| crystal | case | functional | remark | log10 of the zero-point-corrected reverse rate per second (at 125 °C) | log10 of the zero-point-corrected reverse rate per second (at 400 °C) |
|---|---|---|---|---|---|
| SiO2 on Si(110) | Si dangling bond (backed by three Si, a centre of the Pb family) near the interface, 0.9 Å into the Si from interface 1, total charge 0, reaction: Si• + NH3 → Si-NH2 + H | HSE06 + transition-state theory with a kT/h prefactor | one path at one site in one model; the released atom ends up bonded, not free; an end point may not be fully relaxed; more than one step, with one saddle converged; not checked against measurements | 6.5 | 9.4 |